Calculated properties

Q: What does r2SCAN meta-GGA give for In<sub>3</sub>Ag<sub>8</sub>Au [No. 156]?
A: The unit-cell parameter a is 3.046 Å and the lattice parameter c is 28.14 Å.